First-principles data

Crystal	Space group	System	Theory	Remark	Work function [eV]
hexagonal VRu3(10-10) slab	P6_3/mmc	9.3 Å film	r2SCAN+SOC	-	4.65
tetragonal V8N(100) slab	P4_2/mnm	4.3 Å film	HISS	-	4.56
Hf2GaN	R-3m	(11-20) surface, 9.5 Å film	optB86b-vdW	-	3.62
monoclinic Sr5Ga2(001) slab	C2/c	8.1 Å film	DFT (LDA)	-	1.89
monoclinic NbMo3S4Se4	Cm	2D sheet, 1 layer	r2SCAN+D3(BJ)	-	5.75
tetragonal V2CoNi2Si4(100) slab	I4mm	7.5 Å film	DFT-r2SCAN	doubtful	4.30
orthorhombic AgCu5(110) slab	Amm2	6.7 Å film	AM05	-	4.13
AuIn	P63/mmc	(10-10) surface, 3.7 Å film	DFT-r2SCAN	-	4.09
MoNi8	I4/mmm	(100) surface, 11.2 Å film	AM05	doubtful: the cells may be in different spin or electronic states, so their differences needn't come from the stated change	4.51
monoclinic Ti3MoN2(100) slab	C2/m	8.5 Å film	DFT-HSE06	-	3.22
tetragonal TaCu5(110) slab	P4/mmm	5.7 Å film	DFT-r2SCAN	-	4.45
AuIn3	-	(100)-oriented slab, about 10 Å thick, with Cu for the outermost In	HISS+SOC	doubtful: the cells may differ in a second way, such as a distortion that only some of them made, so their differences needn't come from the stated change	4.35